Simulation summary

When Ag1 La3 S7 Sn1 (space group P63, no. 173) is calculated with DFT-HSE06, the calculated band gap is 2.97 eV.
When Lu1 S3 Sc1 (space group R3c, no. 161) is calculated with r²SCAN+rVV10, the net magnetic moment is 0.00 μB per atom.
We ran DFT-r2SCAN on C1 Hf3 Sc1 Ti2 (space group R3m, no. 160) and found that its density is 8.80 g/cm³, its energy above competing phases is 44 meV/atom, its cohesive energy is 6.02 eV/atom and its states at Fermi level is 0.69 per eV per atom.
We ran DFT-r2SCAN on C2 Sn2 Ti3 (space group P-3m1, no. 164) and found that its density is 6.39 g/cm³, its energy above competing phases is 62 meV/atom, its cohesive energy is 5.82 eV/atom and its states at Fermi level is 0.20 per eV per atom.